Simulation summary

According to scalar-relativistic LDA, a two-atom system of uncharged Ar and Y in free space (pair energy minus the sum of the isolated-atom energies, lowest state found) (remark: not checked against measurements) has an interaction potential at an internuclear distance of 1.2 Å of 62.60 eV, an interaction potential at an internuclear distance of 1.3 Å of 43.06 eV, an interaction potential at an internuclear distance of 1.4 Å of 29.81 eV, an interaction potential at an internuclear distance of 1.5 Å of 20.66 eV, an interaction potential at an internuclear distance of 1.6 Å of 14.25 eV and an interaction potential at an internuclear distance of 1.8 Å of 6.613 eV.
According to scalar-relativistic LDA, a two-atom system of uncharged Cr and I in free space (pair energy minus the sum of the isolated-atom energies, lowest state found) (remark: not checked against measurements) has an interaction potential at an internuclear distance of 0.3 Å of 8040.3 eV, an interaction potential at an internuclear distance of 0.35 Å of 5431.7 eV, an interaction potential at an internuclear distance of 0.4 Å of 3818.5 eV, an interaction potential at an internuclear distance of 0.45 Å of 2764.1 eV, an interaction potential at an internuclear distance of 0.5 Å of 2015.2 eV and an interaction potential at an internuclear distance of 0.6 Å of 1089.2 eV.
According to scalar-relativistic LDA, a two-atom system of uncharged Li and F in free space (pair energy minus the sum of the isolated-atom energies, lowest state found) (remark: not checked against measurements) has an interaction potential at an internuclear distance of 0.05 Å of 5699.0 eV, an interaction potential at an internuclear distance of 0.07 Å of 3666.2 eV, an interaction potential at an internuclear distance of 0.1 Å of 2220.9 eV, an interaction potential at an internuclear distance of 0.125 Å of 1580.6 eV, an interaction potential at an internuclear distance of 0.15 Å of 1170.4 eV and an interaction potential at an internuclear distance of 0.2 Å of 688.7 eV.
At the scalar-relativistic MP2 level, a system of two uncharged P atoms in free space (pair energy minus the sum of the isolated-atom energies, lowest state found) (remark: not checked against measurements) shows an interaction potential at an internuclear distance of 1.5 Å of 0.514 eV, an interaction potential at an internuclear distance of 1.6 Å of -2.331 eV and an interaction potential at an internuclear distance of 1.8 Å of -4.641 eV.
According to scalar-relativistic MP2, an isolated pair of neutral Ca and Mo atoms (lowest electronic state found, relative to the separate atoms) (remark: not checked against measurements; less sure, as one determinant describes the pair poorly) has an interaction potential at an internuclear distance of 1.8 Å of 3.843 eV, an interaction potential at an internuclear distance of 2 Å of 2.567 eV and an interaction potential at an internuclear distance of 2.2 Å of 1.917 eV.
At the scalar-relativistic Hartree-Fock level, a two-atom system of uncharged Be and Ni in free space (pair energy minus the sum of the isolated-atom energies, lowest state found) (remark: not checked against measurements) shows an interaction potential at an internuclear distance of 1.4 Å of 5.261 eV, an interaction potential at an internuclear distance of 1.5 Å of 3.915 eV and an interaction potential at an internuclear distance of 1.6 Å of 2.974 eV.
According to scalar-relativistic PBE0, a two-atom system of uncharged La and Au in free space (pair energy minus the sum of the isolated-atom energies, lowest state found) (remark: not checked against measurements) has an interaction potential at an internuclear distance of 0.4 Å of 9273.9 eV, an interaction potential at an internuclear distance of 0.45 Å of 6488.2 eV, an interaction potential at an internuclear distance of 0.5 Å of 4692.3 eV, an interaction potential at an internuclear distance of 0.6 Å of 2593.3 eV, an interaction potential at an internuclear distance of 0.7 Å of 1489.4 eV and an interaction potential at an internuclear distance of 0.8 Å of 898.4 eV.
According to scalar-relativistic r2SCAN, a two-atom system of uncharged B and Hg in free space (pair energy minus the sum of the isolated-atom energies, lowest state found) (remark: not checked against measurements) has an interaction potential at an internuclear distance of 0.5 Å of 655.8 eV, an interaction potential at an internuclear distance of 0.6 Å of 378.3 eV, an interaction potential at an internuclear distance of 0.7 Å of 222.5 eV, an interaction potential at an internuclear distance of 0.8 Å of 132.6 eV, an interaction potential at an internuclear distance of 0.9 Å of 80.87 eV and an interaction potential at an internuclear distance of 1 Å of 50.45 eV.
According to scalar-relativistic CCSD(T), a two-atom system of uncharged Cl and K in free space (pair energy minus the sum of the isolated-atom energies, lowest state found) (remark: not checked against measurements) has an interaction potential at an internuclear distance of 1.6 Å of 9.249 eV, an interaction potential at an internuclear distance of 1.8 Å of 2.474 eV, an interaction potential at an internuclear distance of 2 Å of -1.240 eV and an interaction potential at an internuclear distance of 2.2 Å of -3.105 eV.
At the scalar-relativistic LDA level, an isolated pair of neutral Nb and Hg atoms (lowest electronic state found, relative to the separate atoms) (remark: not checked against measurements) shows an interaction potential at an internuclear distance of 0.35 Å of 10946.6 eV, an interaction potential at an internuclear distance of 0.4 Å of 7529.0 eV, an interaction potential at an internuclear distance of 0.45 Å of 5256.9 eV, an interaction potential at an internuclear distance of 0.5 Å of 3742.9 eV, an interaction potential at an internuclear distance of 0.6 Å of 2046.6 eV and an interaction potential at an internuclear distance of 0.7 Å of 1193.4 eV.
According to scalar-relativistic PBE0, a two-atom system of uncharged Mg and Rh in free space (pair energy minus the sum of the isolated-atom energies, lowest state found) (remark: not checked against measurements) has an interaction potential at an internuclear distance of 0.5 Å of 1041.1 eV, an interaction potential at an internuclear distance of 0.6 Å of 587.4 eV, an interaction potential at an internuclear distance of 0.7 Å of 354.5 eV, an interaction potential at an internuclear distance of 0.8 Å of 222.1 eV, an interaction potential at an internuclear distance of 0.9 Å of 141.4 eV and an interaction potential at an internuclear distance of 1 Å of 89.67 eV.
According to scalar-relativistic PBE0, a two-atom system of uncharged Y and Cs in free space (pair energy minus the sum of the isolated-atom energies, lowest state found) (remark: not checked against measurements) has an interaction potential at an internuclear distance of 2.4 Å of 1.936 eV, an interaction potential at an internuclear distance of 2.6 Å of 0.806 eV, an interaction potential at an internuclear distance of 2.8 Å of 0.221 eV, an interaction potential at an internuclear distance of 3 Å of -0.100 eV and an interaction potential at an internuclear distance of 3.25 Å of -0.298 eV.
At the scalar-relativistic r2SCAN level, a two-atom system of uncharged Y and Te in free space (pair energy minus the sum of the isolated-atom energies, lowest state found) (remark: not checked against measurements) shows an interaction potential at an internuclear distance of 0.35 Å of 8064.4 eV, an interaction potential at an internuclear distance of 0.4 Å of 5540.5 eV, an interaction potential at an internuclear distance of 0.45 Å of 3949.8 eV, an interaction potential at an internuclear distance of 0.5 Å of 2922.8 eV, an interaction potential at an internuclear distance of 0.6 Å of 1698.8 eV and an interaction potential at an internuclear distance of 0.7 Å of 1009.8 eV.
At the scalar-relativistic r2SCAN level, a two-atom system of uncharged Cl and Os in free space (pair energy minus the sum of the isolated-atom energies, lowest state found) (remark: not checked against measurements; lacks spin-orbit coupling, which matters here) shows an interaction potential at an internuclear distance of 1 Å of 129.7 eV, an interaction potential at an internuclear distance of 1.1 Å of 80.57 eV, an interaction potential at an internuclear distance of 1.2 Å of 49.53 eV, an interaction potential at an internuclear distance of 1.3 Å of 30.03 eV, an interaction potential at an internuclear distance of 1.4 Å of 17.60 eV and an interaction potential at an internuclear distance of 1.5 Å of 9.277 eV.
According to scalar-relativistic r2SCAN, a two-atom system of uncharged O and Ar in free space (pair energy minus the sum of the isolated-atom energies, lowest state found) (remark: not checked against measurements) has an interaction potential at an internuclear distance of 1.4 Å of 3.022 eV, an interaction potential at an internuclear distance of 1.5 Å of 2.193 eV, an interaction potential at an internuclear distance of 1.6 Å of 1.812 eV, an interaction potential at an internuclear distance of 1.8 Å of 1.710 eV, an interaction potential at an internuclear distance of 2 Å of 0.821 eV and an interaction potential at an internuclear distance of 2.2 Å of 0.344 eV.
At the scalar-relativistic CCSD(T) level, an isolated pair of neutral Ti and As atoms (lowest electronic state found, relative to the separate atoms) (remark: not checked against measurements) shows an interaction potential at an internuclear distance of 0.25 Å of 7872.0 eV, an interaction potential at an internuclear distance of 0.3 Å of 5116.8 eV, an interaction potential at an internuclear distance of 0.35 Å of 3522.7 eV, an interaction potential at an internuclear distance of 0.4 Å of 2511.6 eV, an interaction potential at an internuclear distance of 0.45 Å of 1752.6 eV and an interaction potential at an internuclear distance of 0.5 Å of 1248.9 eV.
According to scalar-relativistic CCSD(T), a two-atom system of uncharged Si and Cs in free space (pair energy minus the sum of the isolated-atom energies, lowest state found) (remark: not checked against measurements) has an interaction potential at an internuclear distance of 2.2 Å of 1.685 eV, an interaction potential at an internuclear distance of 2.4 Å of 0.532 eV, an interaction potential at an internuclear distance of 2.6 Å of -0.498 eV and an interaction potential at an internuclear distance of 2.8 Å of -1.152 eV.
According to scalar-relativistic LDA, a two-atom system of uncharged Co and In in free space (pair energy minus the sum of the isolated-atom energies, lowest state found) (remark: not checked against measurements) has an interaction potential at an internuclear distance of 2.2 Å of -2.430 eV.
According to scalar-relativistic LDA, a two-atom system of uncharged H and Sr in free space (pair energy minus the sum of the isolated-atom energies, lowest state found) (remark: not checked against measurements) has an interaction potential at an internuclear distance of 0.25 Å of 501.7 eV, an interaction potential at an internuclear distance of 0.3 Å of 343.5 eV, an interaction potential at an internuclear distance of 0.35 Å of 248.2 eV, an interaction potential at an internuclear distance of 0.4 Å of 185.3 eV, an interaction potential at an internuclear distance of 0.45 Å of 140.8 eV and an interaction potential at an internuclear distance of 0.5 Å of 108.0 eV.
At the scalar-relativistic ωB97M-V level, a two-atom system of uncharged Ca and Nb in free space (pair energy minus the sum of the isolated-atom energies, lowest state found) (remark: not checked against measurements) shows an interaction potential at an internuclear distance of 0.6 Å of 843.2 eV, an interaction potential at an internuclear distance of 0.7 Å of 513.9 eV, an interaction potential at an internuclear distance of 0.8 Å of 316.7 eV, an interaction potential at an internuclear distance of 0.9 Å of 195.7 eV, an interaction potential at an internuclear distance of 1 Å of 125.6 eV and an interaction potential at an internuclear distance of 1.1 Å of 82.06 eV.
According to scalar-relativistic LDA, a two-atom system of uncharged Pd and Bi in free space (pair energy minus the sum of the isolated-atom energies, lowest state found) (remark: not checked against measurements) has an interaction potential at an internuclear distance of 0.4 Å of 8426.2 eV, an interaction potential at an internuclear distance of 0.45 Å of 5892.5 eV, an interaction potential at an internuclear distance of 0.5 Å of 4260.0 eV, an interaction potential at an internuclear distance of 0.6 Å of 2389.3 eV, an interaction potential at an internuclear distance of 0.7 Å of 1384.1 eV and an interaction potential at an internuclear distance of 0.8 Å of 821.3 eV.
According to scalar-relativistic MP2, a two-atom system of uncharged Mo and Cs in free space (pair energy minus the sum of the isolated-atom energies, lowest state found) (remark: not checked against measurements) has an interaction potential at an internuclear distance of 0.35 Å of 8740.5 eV, an interaction potential at an internuclear distance of 0.4 Å of 6024.4 eV, an interaction potential at an internuclear distance of 0.45 Å of 4346.1 eV, an interaction potential at an internuclear distance of 0.5 Å of 3233.5 eV, an interaction potential at an internuclear distance of 0.6 Å of 1854.0 eV and an interaction potential at an internuclear distance of 0.7 Å of 1076.6 eV.
At the scalar-relativistic ωB97M-V level, a two-atom system of uncharged O and Tl in free space (pair energy minus the sum of the isolated-atom energies, lowest state found) (remark: not checked against measurements) shows an interaction potential at an internuclear distance of 0.5 Å of 1015.0 eV, an interaction potential at an internuclear distance of 0.6 Å of 563.4 eV and an interaction potential at an internuclear distance of 0.7 Å of 326.4 eV.
At the scalar-relativistic MP2 level, a two-atom system of uncharged Ne and Xe in free space (pair energy minus the sum of the isolated-atom energies, lowest state found) (remark: the same calculation in r2SCAN missed its lab check on noble gases' repulsion below 80 eV) shows an interaction potential at an internuclear distance of 0.2 Å of 9632.2 eV, an interaction potential at an internuclear distance of 0.25 Å of 5938.8 eV, an interaction potential at an internuclear distance of 0.3 Å of 3944.2 eV, an interaction potential at an internuclear distance of 0.35 Å of 2756.7 eV, an interaction potential at an internuclear distance of 0.4 Å of 1967.2 eV and an interaction potential at an internuclear distance of 0.5 Å of 1052.8 eV.
According to scalar-relativistic LDA, a two-atom system of uncharged Ne and Hf in free space (pair energy minus the sum of the isolated-atom energies, lowest state found) (remark: not checked against measurements; lacks spin-orbit coupling, which matters here) has an interaction potential at an internuclear distance of 2.4 Å of 0.172 eV, an interaction potential at an internuclear distance of 2.6 Å of 0.083 eV, an interaction potential at an internuclear distance of 2.8 Å of 0.036 eV, an interaction potential at an internuclear distance of 3 Å of -0.002 eV and an interaction potential at an internuclear distance of 3.25 Å of -0.024 eV.
At the scalar-relativistic ωB97M-V level, a two-atom system of uncharged S and I in free space (pair energy minus the sum of the isolated-atom energies, lowest state found) (remark: not checked against measurements) shows an interaction potential at an internuclear distance of 1.2 Å of 71.52 eV, an interaction potential at an internuclear distance of 1.3 Å of 47.49 eV, an interaction potential at an internuclear distance of 1.4 Å of 30.57 eV, an interaction potential at an internuclear distance of 1.5 Å of 18.89 eV, an interaction potential at an internuclear distance of 1.6 Å of 10.98 eV and an interaction potential at an internuclear distance of 1.8 Å of 2.292 eV.
At the scalar-relativistic ωB97M-V level, a two-atom system of uncharged Ge and Os in free space (pair energy minus the sum of the isolated-atom energies, lowest state found) (remark: not checked against measurements; lacks spin-orbit coupling, which matters here) shows an interaction potential at an internuclear distance of 1.6 Å of 8.418 eV, an interaction potential at an internuclear distance of 1.8 Å of 0.304 eV and an interaction potential at an internuclear distance of 2 Å of -2.680 eV.
According to scalar-relativistic Hartree-Fock, a two-atom system of uncharged Li and V in free space (pair energy minus the sum of the isolated-atom energies, lowest state found) (remark: not checked against measurements) has an interaction potential at an internuclear distance of 0.3 Å of 698.9 eV, an interaction potential at an internuclear distance of 0.35 Å of 479.5 eV, an interaction potential at an internuclear distance of 0.4 Å of 340.0 eV, an interaction potential at an internuclear distance of 0.45 Å of 248.9 eV, an interaction potential at an internuclear distance of 0.5 Å of 187.8 eV and an interaction potential at an internuclear distance of 0.6 Å of 114.8 eV.
According to scalar-relativistic Hartree-Fock, a two-atom system of uncharged Cd and Xe in free space (pair energy minus the sum of the isolated-atom energies, lowest state found) (remark: not checked against measurements) has an interaction potential at an internuclear distance of 2.4 Å of 3.018 eV, an interaction potential at an internuclear distance of 2.6 Å of 1.880 eV, an interaction potential at an internuclear distance of 2.8 Å of 1.198 eV, an interaction potential at an internuclear distance of 3 Å of 0.773 eV, an interaction potential at an internuclear distance of 3.25 Å of 0.450 eV and an interaction potential at an internuclear distance of 3.5 Å of 0.261 eV.
At the scalar-relativistic PBE0 level, a two-atom system of uncharged Ni and Bi in free space (pair energy minus the sum of the isolated-atom energies, lowest state found) (remark: not checked against measurements; lacks spin-orbit coupling, which matters here) shows an interaction potential at an internuclear distance of 1 Å of 196.4 eV, an interaction potential at an internuclear distance of 1.1 Å of 123.4 eV, an interaction potential at an internuclear distance of 1.2 Å of 77.78 eV, an interaction potential at an internuclear distance of 1.3 Å of 49.12 eV, an interaction potential at an internuclear distance of 1.4 Å of 30.95 eV and an interaction potential at an internuclear distance of 1.5 Å of 19.36 eV.
At the scalar-relativistic CCSD(T) level, an isolated pair of neutral I and Ba atoms (lowest electronic state found, relative to the separate atoms) (remark: not checked against measurements) shows an interaction potential at an internuclear distance of 0.4 Å of 7299.7 eV, an interaction potential at an internuclear distance of 0.45 Å of 5231.5 eV, an interaction potential at an internuclear distance of 0.5 Å of 3828.2 eV, an interaction potential at an internuclear distance of 0.6 Å of 2111.2 eV, an interaction potential at an internuclear distance of 0.7 Å of 1284.2 eV and an interaction potential at an internuclear distance of 0.9 Å of 532.7 eV.
At the scalar-relativistic Hartree-Fock level, a two-atom system of uncharged B and Cr in free space (pair energy minus the sum of the isolated-atom energies, lowest state found) (remark: not checked against measurements) shows an interaction potential at an internuclear distance of 0.35 Å of 748.0 eV, an interaction potential at an internuclear distance of 0.4 Å of 537.1 eV, an interaction potential at an internuclear distance of 0.45 Å of 398.2 eV, an interaction potential at an internuclear distance of 0.5 Å of 300.3 eV, an interaction potential at an internuclear distance of 0.6 Å of 171.5 eV and an interaction potential at an internuclear distance of 0.7 Å of 97.33 eV.